First-principles data

Calculations on SO2 adsorbed on the clean Cu(111) surface (coverage 1.14 per nm², intact) with rev-vdW-DF2 yield a minimum S-Cu distance between adsorbate S and surface Cu of 2.32 Å.